Simulation summary

PBEsol gives hexagonal Co (P63/mmc) (one-dimensional strain normal to (10-10), laterally clamped) (remark: past the first instability in PBEsol) a minimum eigenvalue of the acoustic tensor at 15% tensile strain of -24.2 GPa, a minimum eigenvalue of the acoustic tensor at 18% tensile strain of -35.6 GPa and a minimum eigenvalue of the acoustic tensor at 21% tensile strain of -36.1 GPa.
r2SCAN predicts that cubic Al2Pt (Fm-3m) (C1 structure, uniaxially strained normal to (111) with the lateral cell frozen) has a minimum eigenvalue of the acoustic tensor at 18% tensile strain of 11.1 GPa.
r2SCAN gives NbAl3 (I4/mmm) (D022 structure, in biaxial tension in (110), equal strains in the plane, free along its normal) a ρv² of the softest acoustic branch as q → 0 (ε_biaxial = 8%) of 46.9 GPa and a ρv² of the softest acoustic branch as q → 0 (ε_biaxial = 12%) of 33.0 GPa.
r2SCAN predicts that cubic CZr (Fm-3m) (shear plane (111), shear direction [11-2], remaining stresses zero) (remark: past the first instability in r2SCAN) has a minimum eigenvalue of the acoustic tensor at 17.5% shear strain of 87.1 GPa, a minimum eigenvalue of the acoustic tensor at 21% shear strain of 66.5 GPa, a minimum eigenvalue of the acoustic tensor at 24.5% shear strain of 45.8 GPa and a minimum eigenvalue of the acoustic tensor at 38.5% shear strain of -23.2 GPa.
r2SCAN gives cubic GaSb (F-43m) ([111] tensile test under a steady hydrostatic tensile preload of 2 GPa, otherwise free to deform, stress and strain zeroed after preloading) a minimum eigenvalue of the acoustic tensor at 12.5% tensile strain of 12.8 GPa.
r2SCAN predicts that tetragonal O2Ti (P42/mnm) (rutile-type structure, shear on (010) along [001], other stresses relaxed) has a minimum eigenvalue of the acoustic tensor at 1.4% shear strain of 45.9 GPa.